DFT results

Within DFT-r2SCAN, Cu-site Au (site 2 of 2) in tetragonal PtCu3 (I4/mmm) (1 in 24) is found to have a density of states within about 0.4 eV of the Fermi level of 0.350 states/eV per atom.
Within r2SCAN+SOC, a neutral Sc-site vacancy (site 2 of 3) in orthorhombic Sc5BiSe4 (Immm) (30-atom cell, from the pure elements) (remark: doubtful: it includes the strain energy of another functional's geometry) is found to have a formation energy of 0.65 eV.
Within DFT-HSE06, rhombohedral Zr2TiVN4(11-20) surface (R3m) (4.6 Å film) is found to have a computed band gap of 0.00 eV.
Within DFT-r2SCAN, a neutral Mg-site vacancy (site 2 of 5) in tetragonal CaMg14Zr (P4/mmm) (32-atom cell) is found to have a density of states within about 0.4 eV of the Fermi level of 0.568 states/eV per atom.
Within DFT-PBEsol, hexagonal Ti3Ni3GeSi2(10-10) surface (P-62m) (15.8 Å film) is found to have a computed band gap of 0.00 eV.
Within r2SCAN+SOC, tetragonal TaSn2(101) surface (I4/mcm) (4.3 Å film) is found to have a computed band gap of 0.00 eV.
Within HSEsol, monoclinic Ti2CoIn(100) surface (C2/m) (18.5 Å film) (remark: doubtful: it includes the strain energy of another functional's geometry) is found to have a surface energy of 1.85 J/m2.
Within DFT-PBEsol, a neutral Zn-site vacancy in orthorhombic Ca4Cu3Zn (Pmm2) (32-atom cell, from the pure elements) is found to have a formation energy of 0.84 eV.
Within GAM, tetragonal SrSc2In3(101) surface (P4/mmm) (13.8 Å film) is found to have a work function of 3.25 eV.
Within rev-vdW-DF2, Ir-site Pt (next to 12 Ir) in cubic RuIr7 (Fm-3m) (1 in 28) is found to have a density of states within about 0.4 eV of the Fermi level of 0.974 states/eV per atom.
Within DFT-r2SCAN, a neutral P-site vacancy (site 3 of 3) in orthorhombic Ga7AlP6As2 (Cmm2) (32-atom cell) is found to have a mean outward shift of the defect site's first shell of neighbours of -0.142 Å and a largest shift of a host atom of 0.525 Å.
Within DFT-PBEsol, Sn-site Sb in tetragonal BaPtGaSn2 (I4mm) (25% Sb) is found to have a density of states within about 0.4 eV of the Fermi level of 0.341 states/eV per atom.
Within DFT-HSE06, the (100) surface of CoPt4Ni4 (I4/mmm) (15.8 Å film) (remark: doubtful: it includes the strain energy of another functional's geometry) is found to have a surface energy of 1.82 J/m2.
Within PBEsol+D3(BJ), hexagonal CaCu2Al3 (P6/mmm) (remark: doubtful) is found to have a density of states within about 0.4 eV of the Fermi level of 0.307 states/eV per atom.
Within DFT-PBEsol, the neutral Y self-interstitial in rhombohedral Y2PTe (R-3m) (28-atom cell, from the pure elements) is found to have a formation energy of 4.69 eV.
tetragonal PdCuZnAl(110) surface (P4mm) (8.6 Å film) was studied in r2SCAN+D3(BJ), where its computed band gap equals 0.00 eV.